Calculated properties

| Formula | Space group | System | Functional | Remark | Result |
|---|---|---|---|---|---|
| ruthenium thermal ALD on Ru(0001), precursor RuF5, second reactant CH3CH2I, third reactant H2 | - | doses: 10 Pa for 2 s then 100 Pa for 10 s then 100 Pa for 10 s, with 5 s purges | a mean-field microkinetic model on RPBE//rev-vdW-DF2 (worse than guessing on published processes) | this model missed its lab check; etching; that may be false, as this functional puts deposition too far uphill; etching may be this functional's error | net Ru growth per cycle (400 °C) -1.2 atoms/nm² |
| amorphous InGaZnO4 (a-InGaZnO4) | - | O atom (of a hydroxyl; neighbours In at 2.09 Å (which has 5 O), Zn at 2.09 Å (4 O), In at 2.27 Å (6 O); H at 1.001 Å; 1.0 Å from the defect) at interstitial H (charge +1; as a hydroxyl; nearest metals In at 2.4 Å, In at 2.7 Å, Zn at 2.8 Å, Ga at 2.8 Å and In at 2.9 Å), 1 eV broadening applied, energy calibrant: measured ZnO peak | r2SCAN with a full core hole | such values missed their lab check; a learned potential made the glass | onset of the O K-edge absorption (where the cross-section reaches 0.25 Mb) 533.41 eV; centroid of the O K-edge absorption (over 528 to 548 eV) 539.52 eV; peak energy of the O K-edge absorption (1st of 3 peaks) 539.6 eV; peak energy of the O K-edge absorption (2nd of 3 peaks) 542.3 eV; peak energy of the O K-edge absorption (3rd of 3 peaks) 546.4 eV |
| amorphous SiO2 surface with 4.1 OH groups per nm² | - | band of the antisymmetric deformation of CH3 bonded to N (4 modes per cell) at the reacting site before the step O-H* + O-SiMe2(NMe2)* → (O)2SiMe2* + HNMe2 (earlier: SiMe2(NMe2)2 binds at O-H and loses NMe2 as HNMe2), 1.5 nm² surface cell | r2SCAN+rVV10 | not checked against measurements; one small patch, and a learned potential made the glass | infrared intensity (per cell, field normal to the surface) 7.3 km/mol |
| dissociation of adsorbed AlHCl2 into adsorbed AlHCl and Cl on Mo(110) | - | - | rev-vdW-DF2 | this method puts whole depositions too far uphill | reaction energy (each species adsorbed separately) -0.70 eV |
| monoclinic HfO2 | P21/c | Cu on Hf's site, charge +1, spin 1, about C1 symmetry, nucleus: O with 1 Cu at 1.84 Å and 2 Hf at 2.32 to 2.41 Å, with the most spin | r2SCAN on HSE06 geometries | a lower, rearranged state exists; the ground state is unsure | quadrupole coupling eQVzz/h of ¹⁷O -8.77 MHz; net spin on the atom (in its Voronoi cell) 0.742 electrons |